DFT results

With PET-OMat-S (machine-learned potential), we obtain for Y2Nb3VGe4 in C222 a lowest optical-branch frequency at the BZ center (negative for an imaginary mode) of 105.3 cm⁻¹.

Calculations on Ag$_{2}$P$_{2}$Se$_{7}$ in C2/m, no. 12 with MACE-MPA-0 (machine-learned potential) yield a lowest optical-branch frequency at the BZ center (negative for an imaginary mode) of -107.7 cm⁻¹.

Calculations on RbYBiH in R3m, no. 160 with DFT (PBEsol) yield a lowest optical-branch frequency at the BZ center (negative for an imaginary mode) of 48.15 cm⁻¹, an average ε$_{∞}$ of 5.636 and a mean long-wavelength refractive index of 2.374.

With r2SCAN meta-GGA, we obtain for Sr2CuPAs in Cmc21 a lowest optical-branch frequency at the BZ center (negative for an imaginary mode) of 38.08 cm⁻¹.

With GAM, we obtain for copper thiophosphate in P$\bar{4}$3m, no. 215 a lowest optical-branch frequency at the BZ center (negative for an imaginary mode) of 55.76 cm⁻¹.

Calculations on VAu$_{5}$Ag$_{2}$ in I4/mmm, no. 139 with r2SCAN+rVV10 yield a lowest optical-branch frequency at the BZ center (negative for an imaginary mode) of -59.46 cm⁻¹.

With DFT (PBEsol), we obtain for LaCoSb in I4$_{1}$md, no. 109 a lowest optical-branch frequency at the BZ center (negative for an imaginary mode) of 38.43 cm⁻¹.

With DFT (PBEsol), we obtain for ThRhP in F$\bar{4}$3m, no. 216 a lowest optical-branch frequency at the BZ center (negative for an imaginary mode) of 112.6 cm⁻¹ and a signed birefringence (n$_{ε}$ − n$_{ω}$) of 0.000.